DFT results

With HSE06 on r²SCAN geometries, we obtain for an O atom (bonded to 1 In and 3 Zn; 3.27 Å from the defect) at an O vacancy holding one H (charge -1; as H on metal; the missing O was bonded to 1 In, 1 Ga and 1 Zn; nearest metals In at 1.7 Å, Ga at 1.8 Å, Zn at 2.1 Å, Zn at 2.8 Å and Ga at 3.1 Å) in amorphous InGaZnO4 generated with a cooling rate of 3 K/ps (remark: such values missed their lab check; a learned potential made the glass; metals trap two of the electrons, and in HSE06 such forms are almost never as stable as charge +1) a nuclear quadrupole coupling constant C_Q of ¹⁷O of 2.93 MHz.